At the rev-vdW-DF2//r2SCAN+rVV10 level, the reaction Hf(PMe3)* + PMe3(g) → Hf(PMe3)2* at a top Hf atom (originally bonded to 6 F; already out on the surface, 6.3 Å from its lattice site) on fluorinated monoclinic HfO2(-111), with 18.3 F per nm² (in a rebuilt form of the surface, 1.31 nm² cell) (remark: not checked against measurements; a state may be metastable; the surface has many rebuilt forms, and lower ones may exist; the surface is metastable, as it has a lower form) shows a reaction energy of the ligand's uptake of -1.24 eV.
At the rev-vdW-DF2//r2SCAN+rVV10 level, the reaction Ga(CF3COO)* + F* + CF3COOH(g) → Ga(CF3COO)2* + HF(g) at a top Ga atom (originally bonded to 5 F) on (01-12) GaF3 at the fivefold site (2.01 nm² cell) (remark: not checked against measurements; a state may be metastable) shows a reaction energy of the ligand's uptake of 0.01 eV.